Calculated properties

1. m-HfO₂, complex of Ta substituting for Hf and a H interstitial, charge +1, spin 1/2, about C1 symmetry, nucleus: Hf with 7 O at 2.04 to 2.24 Å, 3.53 Å from the atom with the most spin: hybrid DFT (HSE06) (remark: hardly checked against measurements for such a metal; this charge is never the stable one; the isotropic part lacks core polarization) isotropic hyperfine coupling constant of ¹⁷⁷Hf 14.1 MHz, dipolar ¹⁷⁷Hf hyperfine coupling constant T (A∥ = a_iso + 2T) -0.48 MHz